When an atomically thin sheet of GeNi5S2 (No. 139) (1-layer slab) is calculated with r2SCAN+rVV10, the heat of formation is -0.36 eV per atom.
We ran r2SCAN+D3(BJ) on Ba2Ir3O9 (No. 197) and found that its heat of formation is -1.60 eV per atom.
When an atomically thin sheet of Bi2SbScTe6 (No. 6) (1-layer slab) is calculated with rVV10, the heat of formation is -0.34 eV per atom.
We ran TM on GePt6Sc8Sn (No. 42) and found that its heat of formation is -1.00 eV per atom.
We ran vdW-DF2 on CuHf6Te2 (No. 189) (remark: doubtful: it includes the strain energy of another functional's geometry) and found that its heat of formation is -0.10 eV per atom.
We ran r²SCAN on AsBiNi2PSb (No. 4) and found that its heat of formation is -0.14 eV per atom.
When CuTi5 (No. 65) is calculated with optB88-vdW (remark: doubtful: it includes the strain energy of another functional's geometry), the heat of formation is 0.01 eV per atom.
We ran GGA-PBEsol on C3SiTa2W2 (No. 12) and found that its heat of formation is -0.08 eV per atom.